First-principles data

1. aqueous Si(OSiH$_3$)$_3$–F + H2O reaction (Si–F cleavage assisted by H$_3$PO$_4$, cluster model of fluorinated SiO$_2$), 3 further explicit waters, etchant at 1 mol/L, associative path: r²SCAN-D4/SMD//B3LYP-D4 (remark: this method missed its lab check) ΔG(IM2) relative to isolated reactants (adduct, T = 25 °C) 44.9 kJ/mol
2. aqueous cleavage of the Si-O bond of Si-OH at a corner of the cage Si4O6, whose other corners bear H (a cluster model of SiO2) by water (helped by H3PO4), 3 further explicit waters, etchant at 1 mol/L, associative path: r²SCAN-D4/SMD//B3LYP-D4 (remark: this method missed its lab check; a structure keeps a stray imaginary mode) ΔG(IM2) relative to isolated reactants (adduct, T = 25 °C) 48.2 kJ/mol